Simulation summary

At the rigid-ion Morse (force field) level, Si2GeO6 [C222] shows a V/N of 14.9 Å³ per atom.
At the GFN1-xTB (tight binding) level, MoSSe [P-6m2] (+1% uniaxial strain along [11-20]) (remark: doubtful: it relaxed to a cell whose proportions differ from the given one's by over 8%) shows a V/N of 19.1 Å³ per atom.